Calculated properties

compound & space group & system & functional & result & lab value \\
\hline
tetragonal ordered GaP$_{0.25}$As$_{0.5}$Sb$_{0.25}$ & I-4 & ε = -3% along [110], all other strain components zero & LC-ωPBE & minimum optical phonon frequency ω$_{min}$ at the Γ point (imaginary modes negative) 87.37 1/cm & - \\
1T-PtS$_{2}$ & - & - & r2SCAN+D3(BJ) & a-axis lattice constant 3.552 Å; c-axis lattice parameter 5.088 Å; crystallographic density D$_{x}$ 7.743 g/cm³; average nearest-neighbor distance 2.387 Å; average distance d$_{avg}$ from S to the 3 nearest atoms 2.387 Å & a = 3.544, c = 5.029 Å (CdI2 type), density 7.66 g/cm³ (hexagonal, powder) \\